Calculated properties

| crystal | system | method | remark | net Ru growth per cycle (400 °C) [atoms/nm²] |
|---|---|---|---|---|
| Ru growth on Ru(0001) by thermal ALD (RuCp2 → NH3 → H2) | doses: 10 Pa for 2 s then 100 Pa for 10 s then 100 Pa for 10 s, with 5 s purges | a mean-field microkinetic model on r2SCAN+rVV10//rev-vdW-DF2 (worse than guessing on published processes) | this model missed its lab check; the model has no sink for the precursor's carbon, so any that stays limits growth; self-limited growth, with solid C favoured | 0.78 |